Computed values

GaN (gallium nitride), Mn-Ca pair (Mn_Ga–Ca_Ga), charge -1, spin 2, about Cs symmetry, nucleus: Mn with 4 N at 1.87 to 2.04 Å, part of the defect and with the most spin
functional: DFT-HSE06
remark: not checked against measurements
e²Qq/h (⁵⁵Mn): 48.8 MHz
quadrupole asymmetry parameter: 0.79